Calculated properties

Within LAK on r2SCAN geometries, an O atom (bonded to 2 Ga and 1 Zn; 3.38 Å from the defect) at interstitial H (charge -1; as H on metal; nearest metals In at 1.9 Å, In at 2.1 Å, Ga at 3.1 Å, Ga at 3.1 Å and Zn at 3.4 Å) in amorphous InGaZnO4 with a low mass density of 5.24 g cm⁻³ (remark: such values missed their lab check; a learned potential made the glass; usually not the lowest form at this charge) is found to have a nuclear quadrupole coupling constant C_Q of ¹⁷O of 5.49 MHz.
Within optB88-vdW//r2SCAN+rVV10, the reaction Ru(tmm)(CO)3 → Ru(tmm)(CO)2* + CO (Ru(tmm)(CO)3 = tricarbonyl(trimethylenemethane)ruthenium) at a full inhibitor layer of 2,2,6,6-tetramethyl-3,5-heptanedione (enol) (bound by Hthd + OH* → C11H19O2* + H2O; 1.4 per nm²), less one molecule per cell, on a-SiO2 (4.1 OH/nm²) (A = 1.45 nm² per cell) (remark: not checked against measurements; from a constrained structure, not a true saddle; one patch of a glass that a learned potential made; the constraint may raise the top; the slab has a lower form) is found to have a transition-state energy relative to the separated reactants of 1.28 eV, a ΔE‡ (from the adsorbed state) of 2.31 eV and a TS energy on the inhibited surface relative to that on the uninhibited surface, each at its best site of 0.57 eV.
Within transition-state theory on optB88-vdW//r2SCAN+rVV10, the reaction HfI4 → HfI3* + I* at a full inhibitor layer of aniline (bound by aniline → C6H6N* + ½ H2; 1.9 per nm²) on clean Ru(0001) surface (lateral cell area 1.57 nm², under 10 Pa of gas) (remark: not checked against measurements; an unconfirmed saddle; the inhibitors move aside, over an unknown barrier; with estimated vibrations) is found to have a log10(net TOF / s⁻¹) at 150 °C, without competing reactions of 4.0, a log10(net TOF / s⁻¹) at 250 °C, without competing reactions of 3.9 and a log10(net TOF / s⁻¹) at 350 °C, without competing reactions of 3.9.
Within rev-vdW-DF2, MoO2(C2H5)F* → MoO2F* + C2H5* on Mo(110) (remark: this method puts whole depositions too far uphill) is found to have a reaction energy relative to isolated adsorbed species, without coadsorbate interactions of -0.51 eV.